First-principles data

GGA-PBEsol predicts that a 4-atom niobium nucleus on clean TiN(111) (Ti-terminated) (energetically best arrangement flat on the substrate) (remark: includes a change of the slab's own moment; the slab's magnetism may be an artefact) has a closest Nb···Nb contact within the cluster of 2.44 Å, a d_min to surface Ti of 2.63 Å, a net atomic charge summed over the cluster, Bader method of -1.58 e, a total Hirshfeld spin moment of the cluster of 0.0 μB and an E_adh, frozen free-cluster reference (positive = bound) of 13.29 eV.